Simulation summary

Compound & Symmetry & System & Functional & Remark & Relative total energy (P63/mmc phase taken as zero) [meV atom⁻¹] \\
\hline
D022-Ni$_{3}$Ti & - & - & TPSS & doubtful: it includes the strain energy of another functional's geometry & 62.16 \\
cubic niobium(IV) sulfide & Pa-3 & - & HISS & doubtful: it includes the strain energy of another functional's geometry & 453.7 \\
Zr2N2Te & P-3m1 & - & SCAN+rVV10 & doubtful: it includes the strain energy of another functional's geometry & 6.10 \\
cubic Ni$_{2}$In intermetallic & Fd-3m & - & M06-SX & doubtful: it includes the strain energy of another functional's geometry & 96.58 \\
hexagonal UPdSn intermetallic & P6/mmm & - & optB86b-vdW & - & 170.7 \\
cubic calcium dihydride & Fm-3m & - & DFT-LDA & - & 16.16 \\
hexagonal titanium(IV) oxide & P6$_{2}$22 & relaxed from P3221 & SevenNet-0+D3(BJ) (machine-learned potential) & - & -30.80 \\
wurtzite zinc telluride & P6$_{3}$mc & - & r2SCAN meta-GGA & - & -217.8 \\
epsilon-indium(II) selenide & P-6m2 & - & optB86b-vdW & doubtful: it includes the strain energy of another functional's geometry & -1.11 \\
hexagonal YZnGa intermetallic & P-6m2 & - & RPA@r²SCAN & doubtful: it includes the strain energy of another functional's geometry & 14.85 \\
rock-salt hafnium(III) nitride & Fm-3m & - & DFT (PBEsol) & doubtful & -34.52 \\
CaCuAs & P-62m & - & r2SCAN meta-GGA & - & 107.9 \\
B1-MoN & Fm-3m & - & WC & doubtful: it includes the strain energy of another functional's geometry & 386.0 \\
Sc2AsSb & P4/mmm & - & RPA@r²SCAN & - & 59.17 \\
cubic Mn$_{3}$Sn intermetallic & Pm-3n & - & HSE12 & not the ground state; doubtful: it includes the strain energy of another functional's geometry & 13.11 \\
cubic SrCu intermetallic & Pm-3m & - & LAK & doubtful: it includes the strain energy of another functional's geometry & 126.2 \\
rhombohedral Cu$_{3}$Bi intermetallic & R-3m & - & PET-OMAD-S (machine-learned potential) & - & -21.15 \\
cubic iridium antimonide IrSb & Fm-3m & - & RPA@r²SCAN & - & 424.9 \\
wurtzite mercury(II) selenide & - & - & DFT-LDA & - & -103.8 \\
α-elemental nitrogen & Pa-3 & - & r²SCAN+D3(BJ) & - & -10.17 \\
LiO & Fm-3m & - & rSCAN & doubtful: it includes the strain energy of another functional's geometry & 598.9 \\
rhombohedral Pt$_{2}$Sn$_{3}$ intermetallic & R-3c & - & DFT-LDA & doubtful: it includes the strain energy of another functional's geometry & 70.18 \\
cubic IrSn intermetallic & Pm-3m & - & LDA (VWN) & doubtful: it includes the strain energy of another functional's geometry & 320.0 \\
rhombohedral LaCu$_{2}$Ga intermetallic & R-3m & - & HSE06 hybrid DFT & doubtful: it includes the strain energy of another functional's geometry & -4.66 \\
trigonal strontium dichloride & P-3m1 & - & RPA@r²SCAN & - & -71.98 \\
PdTe & Fm-3m & - & WC & doubtful: it includes the strain energy of another functional's geometry & 88.67 \\
tetragonal WRh$_{3}$ intermetallic & I4/mmm & - & WC & doubtful: it includes the strain energy of another functional's geometry & 47.39 \\
HfSb & R3m & - & BEEF-vdW & doubtful: it includes the strain energy of another functional's geometry & 47.34 \\
CaHgGe & P4/nmm & - & HSE06 hybrid DFT & doubtful: it includes the strain energy of another functional's geometry & 78.60 \\
Re2GaC & P-6m2 & - & rev-vdW-DF2 & doubtful: it includes the strain energy of another functional's geometry & -152.9 \\